Formula, Space group, System, Functional, Remark, Magnetic moment [μB/atom]
Mo3VSe3Te5, #156, under 6 GPa pressure, HSE, -, 0.08
K2NiF4-type La2NiO4, -, -, GGA-PBEsol, not the ground state, 0.06